tetragonal Cs₂KMnCl₆ in I4/mmm
functional: r2SCAN+U+rVV10
spacing between the uppermost valence band and the next one of like spin: 0.57 eV
energy offset to the valence-band maximum of the other spin channel: 0.61 eV

orthorhombic Cu₂MnGeTe₂S₂ in Fmm2
functional: r2SCAN
spacing between the uppermost valence band and the next one of like spin: 0.16 eV

monoclinic FeAl₂Br₈ in C2/m
functional: r2SCAN+U+rVV10
spacing between the uppermost valence band and the next one of like spin: 0.01 eV

monoclinic Li₂VO₂F in C2/m
functional: r2SCAN+U
spacing between the uppermost valence band and the next one of like spin: 0.15 eV

Ra2TiTaO6 in I4/mmm
functional: r2SCAN+U
spacing between the uppermost valence band and the next one of like spin: 2.12 eV

triclinic Ag₃(CO₃)₂ in P-1
functional: r2SCAN+rVV10
spacing between the uppermost valence band and the next one of like spin: 0.47 eV

monoclinic Zn₂MnCl₆ in C2/c
functional: r2SCAN+U+rVV10
spacing between the uppermost valence band and the next one of like spin: 0.00 eV

LaGdH2Cl4 in P-6m2
functional: r2SCAN+rVV10
spacing between the uppermost valence band and the next one of like spin: 0.16 eV

orthorhombic Ca₃O₂(AsO₄) in Cmc2₁
functional: r2SCAN
spacing between the uppermost valence band and the next one of like spin: 0.02 eV

Li4CrSbO6 in C2
functional: r2SCAN+U
spacing between the uppermost valence band and the next one of like spin: 0.04 eV

stannite Cu₂CoSnS₄
functional: r2SCAN
spacing between the uppermost valence band and the next one of like spin: 0.16 eV

Na4UMo4O16 in I41/a
functional: r2SCAN+U
spacing between the uppermost valence band and the next one of like spin: 0.00 eV
energy offset to the valence-band maximum of the other spin channel: 1.92 eV

Rb4IO5 in I4
functional: r2SCAN
spacing between the uppermost valence band and the next one of like spin: 0.73 eV

cubic Cs₂PaBr₆ in Fm-3m
functional: r2SCAN+rVV10
spacing between the uppermost valence band and the next one of like spin: 2.37 eV
energy offset to the valence-band maximum of the other spin channel: 2.39 eV

rhombohedral La₂CoGeO₆ in R-3
functional: r2SCAN+U
spacing between the uppermost valence band and the next one of like spin: 0.01 eV

BaLa2NiO5 in Immm
functional: r2SCAN+U
spacing between the uppermost valence band and the next one of like spin: 0.11 eV

monoclinic Sr₂NpTiO₆ in C2/m
functional: r2SCAN
spacing between the uppermost valence band and the next one of like spin: 0.01 eV

monoclinic PbCo₂(HPO₃)₃ in Cm
functional: r2SCAN+U
spacing between the uppermost valence band and the next one of like spin: 0.06 eV

Cs2CuCmBr6 in Fm-3m
functional: r2SCAN+rVV10
spacing between the uppermost valence band and the next one of like spin: 0.00 eV

trigonal KAlVCl₆ in P-31c
functional: r2SCAN+U+rVV10
spacing between the uppermost valence band and the next one of like spin: 0.00 eV

tetragonal Sr₂CrO₃Cl in P4/nmm
functional: r2SCAN+U
spacing between the uppermost valence band and the next one of like spin: 0.00 eV

monoclinic Ca₄Ti₄O₁₁ in Pm
functional: r2SCAN+U
spacing between the uppermost valence band and the next one of like spin: 0.00 eV

alpha-AgCuPO₄
functional: r2SCAN
spacing between the uppermost valence band and the next one of like spin: 0.00 eV

triclinic SrVO₃ in P-1
functional: r2SCAN+U
spacing between the uppermost valence band and the next one of like spin: 0.02 eV